Simulation summary

With HSE06, we obtain for monoclinic Fe2O2(TeO3) in P21/c, No. 14 a high-frequency dielectric constant of 4.99, a n of 2.23, a Δn of 0.098, a R (below Eg) of 0.146 and an optical polarizability of 13.8 Å³ per formula unit.
With r2SCAN+rVV10, we obtain for monoclinic Se2S in C2, No. 5 (evaluated at temperature T = 600 K) a median vg (heat carriers, highest-κ direction) of 1.9 km s⁻¹ and a median heat-carrier lifetime in the most thermally conductive direction of 2.3 ps.